Computed values

Ca3Pd4Al4 [I-42m], Pt substituting for Pd, 1 in 12 by HSE06 hybrid DFT => substitution energy -0.58 eV
ordered CaSn0.5Ge0.5Se2 [P2/m, monoclinic], neutral missing selenium atom (next to 3 Ca, 2 Ge and 1 Sn), 32-atom host supercell by TASK => theoretical maximum gap around the Fermi energy 1.456 eV, theoretical energy gap between occupied and unoccupied states 1.456 eV
(101) RhPt2 surface [I41/amd, tetragonal], 7.6-Å-thick slab by r2SCAN+SOC => electronic DOS in a window of about ±0.2 eV centered on the Fermi energy 1.594 states/eV per atom
TiCuGa [P-62m, hexagonal] by PET-OMat-S (machine-learned potential) => cell volume per atom 14.8 Å^3/atom